{"compound": "Cd₇PbCl₁₂F₆", "space_group": "P312", "method": "HSE06+D3", "volume [Å³/atom]": 21.4}